WRuCo<sub>6</sub> (space group P-6m2) was studied in MACE-MPA-0 (machine-learned potential), where its polycrystalline shear modulus in the Voigt-Reuss-Hill approximation equals 125.7 GPa, its VRH Young's modulus equals 321.4 GPa, its elastic tensor component C<sub>11</sub> equals 417.9 GPa, its elastic tensor component C<sub>12</sub> equals 160.3 GPa, its elastic tensor component C<sub>13</sub> equals 138.1 GPa and its elastic tensor component C<sub>33</sub> equals 469.6 GPa.